r2SCAN run on ZrO2 with the antipolar Pbca structure, clamped to the polar phase's (111) plane at -1% biaxial strain, in its own lowest orientation (remark: not checked against measurements) finished: shortest cell edge in the pseudocubic setting = 5.035 Å, pseudocubic lattice parameter bpc, with apc ≤ bpc ≤ cpc = 5.081 Å, largest of the three pseudocubic cell lengths = 5.255 Å
LAK on r²SCAN geometries run on amorphous In-Zn oxide (In:Zn = 1:1), In atom (bonded to 6 O; 2.61 Å from the defect) at interstitial H (charge +1; as a hydroxyl; nearest metals Zn at 2.5 Å, In at 2.6 Å, In at 2.6 Å, Zn at 2.6 Å and Zn at 2.9 Å) (remark: such values missed their lab check, which had only other elements; a learned potential made the glass; includes a lasting rearrangement of the glass) finished: ¹¹⁵In quadrupolar coupling constant C_Q = -178 MHz
HSE06 + Boltzmann transport with a constant relaxation time run on orthorhombic scandium monogermanide (space group Cmcm, no. 63), r2SCAN structure, axes c < a < b (remark: the same calculation in r2SCAN missed its lab check on Hall coefficients for a constant mean free path; so anisotropic that a polycrystal's value can lie far from the mean) finished: ordinary RH at 295 K (H ∥ a, low-field limit, negative if electron-like) = -0.652 ×10⁻¹⁰ m³/C, ordinary low-field Hall coefficient RH for B ∥ b at 295 K (negative for electrons) = 4.39 ×10⁻¹⁰ m³/C, low-field ordinary RH (295 K, H ∥ c) = 9.94 ×10⁻¹⁰ m³/C, direction-averaged initial slope dρ_H/dB of the ordinary Hall resistivity at 295 K (negative if electron-like) = 4.56 ×10⁻¹⁰ m³/C
r²SCAN ΔSCF on r²SCAN+rVV10 geometries run on α-cristobalite SiO2(101) with 4.9 single silanols per nm², Al atom (in AlCl3HHfO2; bonded to 2 O, and to 2 O of the surface) of the adsorbed product of the step Al-O-H* + HfCl4 → Al-O-HfCl3* + HCl (earlier: AlMe3 monomer binds at O-H and loses Me as CH4, then H2O replaces the grafted group's Me with OH, releasing CH4 (twice)), coverage 0.61 per nm² (remark: not checked against measurements; the product may have lower forms) finished: Al 2p3/2 chemical shift referenced to Al bonded to 3 C in trimethylaluminum (TMA) vapor = 0.90 eV, initial-state part of the Al 2p3/2 shift (relative to Al bonded to 3 C in gaseous AlMe3) = 1.39 eV, final-state (screening) part of the Al 2p3/2 shift (relative to Al bonded to 3 C in gaseous AlMe3) = -0.49 eV
binary-encounter-Bethe (BEB) theory on Hartree-Fock orbitals with an ωB97M-V threshold run on gaseous GeH2(tBu), name: (tert-butyl)dihydridogermanium (remark: not checked against measurements) finished: total electron-impact ionization cross section at 50 eV = 14.4 Å², total electron-impact ionization cross section at 70 eV = 15.0 Å², total electron-impact ionization cross section at 100 eV = 14.3 Å², total electron-impact ionization cross section at 200 eV = 11.1 Å², total electron-impact ionization cross section at 500 eV = 6.34 Å², total electron-impact ionization cross section at 1000 eV = 3.80 Å²
rev-vdW-DF2//r²SCAN+rVV10 run on Ru(0001) with 6.0 Cl per nm² on its terrace, etch step *RuCl2 + *Cl → RuCl3(g) (the Ru is an adatom, and takes Cl from the terrace), 1.01 nm² cell (remark: not checked against measurements) finished: ΔEr to the lowest-energy adsorbed product found = -0.21 eV
LDA run on perovskite superlattice with SrTiO3 and BaTiO3 layered parallel to the (001) plane, 3 and 1 cation planes in turn, stress-free, space group Pc, pseudocubic axes a ≤ b, single domain at 0 K and fixed strain (remark: the same calculation in r2SCAN+rVV10 missed its lab check; a very soft mode makes the permittivity uncertain normal to the layers; functionals disagree over twofold along one direction; the cell is polar, so this may be a frozen ferroelectric's response; its symmetry isn't settled; omits the quantum motion that keeps real SrTiO3 non-polar) finished: mean static relative permittivity = 432, static dielectric constant perpendicular to the layers = 620, static dielectric constant ε0 in the a direction = 339, static εr along b = 339, static permittivity parallel to the c axis = 620
r²SCAN+rVV10 run on CF2 on the fully Si–H terminated Si(110) surface, coverage 0.80 per nm², intact (remark: at best metastable, as a reacted form is lower in r2SCAN+rVV10; a bond of the surface opens; some Bader basins are ill defined) finished: net Bader charge of the adsorbate = -0.85 e
ωB97M-V//r²SCAN+rVV10 run on Al(OEt)3 adsorbed on hydroxylated α-Al2O3(0001), with 15.3 bridging OH per nm², coverage 0.73 per nm², intact (remark: not checked against measurements; counts from the monomer, though the vapour can be largely dimers) finished: adsorbate binding energy Eb (more negative = stronger binding) = -2.92 eV
r2SCAN run on H/RhSi(010), MnP-type substrate, one adsorbed H atom per cell, 142 Å² surface cell (remark: not checked against measurements) finished: share of surface-reflected electrons that conserve k∥ = 0.93, interband reflection fraction for electrons = 0.33
optB88-vdW//rev-vdW-DF2 run on breakdown of N2 already adsorbed on mixed aluminum/iridium-terminated IrAl(110) into 2 adsorbed nitrogen atoms (remark: not checked against measurements) finished: reaction energy with each species adsorbed separately = 0.58 eV
TASK on r²SCAN geometries run on Tl-doped SiGe (F-43m, 6.25% of Ge sites substituted, 1.5×10²¹ cm⁻³), ordered alloy, periodic array of neutral dopants, at the undoped r2SCAN lattice, no spin-orbit coupling (remark: the same calculation in HSE06 missed its lab check) finished: calculated hole-induced band gap change in the pristine host (jellium model, equal carrier density) = 0.035 eV, hole optical effective mass (undoped host, same hole concentration, jellium background) = 0.322 mₑ, unscreened plasma energy of the undoped host at the same hole concentration with a jellium background = 2.50 eV
B3LYP-D4/C-PCM with 12 explicit outer waters run on [Co(C2H2N3)(H2O)5]⁺ cation in water, octahedral, quartet, ligand bound by 1 ring N; ligand, in any protonation state: 1,2,3-triazole finished: average Co–N bond distance to the ligand ring = 2.103 Å, average Co–OH₂ bond length = 2.152 Å, count of donated hydrogen bonds to outer-sphere water = 9, number of HOH···solute hydrogen bonds from the outer waters = 6
r²SCAN+rVV10//rev-vdW-DF2 run on N-adsorbed PtSi(011) (Si termination, axis order b < a < c), 1.58 nm² cell (remark: not checked against measurements; the surface itself rearranges; at best metastable in rev-vdW-DF2; lies above a mixture of thinner and denser layers in rev-vdW-DF2; may be far too high, as forms that rebuild the surface were set aside) finished: ΔEf per adsorbate at 2.5 nm^-2 vs. N2(g), mean = 0.47 eV, ΔEf per adsorbate at 5.1 nm^-2 vs. N2(g), mean = 0.55 eV, ΔEf per adsorbate at 6.3 nm^-2 vs. N2(g), mean = 0.52 eV, ΔEf per adsorbate at 7.6 nm^-2 vs. N2(g), mean = 0.54 eV
CCSD(T)//ωB97X-D3(BJ) run on the gas-phase dissociative electron attachment e⁻ + NiHF → NiF + H⁻ (remark: not checked against measurements) finished: thermodynamic threshold (T = 0 K) = 2.06 eV
PBEsol run on polar Pca2₁ phase of Hf0.5Zr0.5O2 with 6.25 cat.% Si, (111) film at -1% biaxial strain, one quasi-random Hf15Zr15Si2O64 cell, uniform polarization reversal with the polar and spacer layers swapping roles (remark: not checked against measurements) finished: ΔE between final and initial polarization states, E_final − E_initial, with dopants kept on their original sites = 2.0 meV per formula unit, spontaneous polarisation along c, taken as half the switched charge = 43.1 μC/cm²